Compound & System & Theory & Remark & Lowest unoccupied level of the slab (after the step, with any gaseous product gone, relative to vacuum) [eV] \\
\hline
H-terminated Si(111) (one H per surface Si atom) & etch step (*Si)GeHF2 + HF(g) → *SiH + GeHF3(g) (HF breaking the last Ge-Si back bond), simulation box with 1.15 nm² in-plane area & HSE06-D3(BJ)//r²SCAN+rVV10 & its k-points omit Γ, so the gap may be too wide & -3.42 \\
SiO2(0001) (α-quartz, 9.7 geminal SiOH/nm²) & etch step (*O)Si(OH)3 + H3PO4(g) → *OH + Si(OH)3(OPO(OH)2)(g) (H3PO4 breaking the last Si-O back bond; once the site has reacted with 1 H2O), simulation box with 1.44 nm² in-plane area & HSE06-D3(BJ)//r²SCAN+rVV10 & - & -1.65 \\
otherwise H-passivated 4H-SiC (0001) surface & reaction CH3* + H* → CH2* + H2(g) (elimination from an adsorbed fragment; the group's H leaves with the other site's H, and its C atom bonds to that site) at two neighbouring top atoms (Si-CH3 and Si-H), simulation box cross-sectional area: 0.98 nm2 & r²SCAN+rVV10 & its k-points omit Γ, so the gap may be too wide & -2.90 \\
Ge(110), with one H on each top Ge atom & etch step (*Ge)(*GeH)2GeH + H2O(g) + H2O(g) → (*Ge)(*GeH)GeH(OH) + *GeH2 + H2O(g) (H2O breaking the Ge-Ge chain bond, with a second H2O as the proton's relay), 1.36 nm² cell & r²SCAN+rVV10 & its k-points omit Γ, so the gap may be too wide & -3.07 \\
Si0.5Ge0.5(100)-(2×1), with one H on each dimer atom & etch step (*Ge)(*GeH)(*Si)Si(OH) + H2O(g) + H2O(g) → (*Ge)(*GeH)Si(OH)2 + *SiH + H2O(g) (H2O breaking the Si-Si back bond, with a second H2O as the proton's relay), at the Si that starts bonded to O at 1.66, Si at 2.36, Ge at 2.41 and Ge at 2.47 Å, whose 2.36 Å bond breaks, 1.22 nm² cell & HSE06-D3(BJ)//r²SCAN+rVV10 & its k-points omit Γ, so the gap may be too wide; one random arrangement of the alloy & -3.03 \\